formula & symmetry & case & method & remark & result \\
\hline
CuC2N3 & Cmcm & - & mTASK & doubtful & hole effective mass (harmonic mean over directions) 3.039 m0 \\
TiMo4Ru & C2/m & - & r2SCAN meta-GGA & - & average nearest-neighbor distance at the 14-coordinate Ru site 2.896 Å \\
HfFe2In & P4/mmm & - & r2SCAN meta-GGA & - & total magnetic moment per atom 1.0 μB per atom \\
Pb2CdSnTe4 & Imma & Imma order with 62% unlike pairs & GGA-PBEsol & - & relative energy E_rel (reference: Cmmm ordering) -12.21 meV per atom \\
Eu2ReTc3 & P63/mmc & - & PBE+U & - & E_form 0.4 eV per atom \\
Mg2SSe & Pmmn & - & GGA-PBEsol & - & calculated energy gap 1.9 eV \\
TiPt2S3Se3 & P3m1 & - & r2SCAN meta-GGA & - & calculated energy gap 0.0 eV \\
NaBaTeF & P4/nmm & - & GGA-PBEsol & - & E_form -2.2 eV per atom \\
PdAl2F5 & P4/mmm & - & OFR2 & - & mean density of states in a window of roughly ±0.2 eV centred on E_F 0.067 states/eV per atom \\
KBaSb & P-62m & - & AM05 & - & volume per atom 40 Å3/atom \\
Ca4Bi2O & I4/mmm & +2.4% shear strain between [001] and [100] & PET-OMat-S (machine-learned potential) & - & strain energy per atom 1.220 meV per atom; shear stress 0.604 GPa \\
Cd2BiSbO6 & R-3 & on the lattice of Zn2BiSbO6 & evGW@r2SCAN & - & calculated energy gap 3.6 eV \\
LiScRhSb & F-43m & - & r2SCAN+rVV10 & - & hole effective mass (harmonic mean over directions) 0.333 m0 \\
UFe4C4 & I4/m & - & GGA-PBEsol & doubtful: the cell is unstable against strain in DFT & elastic stiffness coefficient c11 183.1 GPa; elastic stiffness coefficient c12 369.7 GPa; elastic stiffness coefficient c13 194.7 GPa; elastic stiffness coefficient c33 351.8 GPa; elastic stiffness coefficient c44 127.0 GPa \\
Mo2PtNiSi2 & F-43m & - & optPBE-vdW & doubtful: it includes the strain energy of another functional's geometry & E_form 0.1 eV per atom \\
Lu4SnSiS2 & I-4m2 & - & HSE06 hybrid DFT & - & calculated energy gap 0.0 eV \\
Cu2HgSiSeS2Te & Cm & - & GGA-PBEsol & - & bulk modulus 69 GPa \\
Fe3CoNi8 & Cmmm & - & HSE06 hybrid DFT & - & volume per atom 11 Å3/atom \\
cubic MgTi2O4 & - & - & PET-OMat-S (machine-learned potential) & - & volume per atom 11 Å3/atom \\
HfTa3Si2Ge2 & Pm & - & PET-MAD-S 1.6 (machine-learned potential) & - & volume per atom 16 Å3/atom \\
Ga2Al5As7 & R3m & - & GGA-PBEsol & - & volume per atom 23 Å3/atom \\
TiV3In2C2 & P3m1 & - & SevenNet-0 (machine-learned potential) & - & volume per atom 14 Å3/atom \\
Na2TiFCl4 & P4/mmm & - & r2SCAN meta-GGA & - & largest single-site spin moment (m_max) 0.871 μ_B \\
ZnPd2In & Fm-3m & - & GAM & - & bulk modulus 109 GPa \\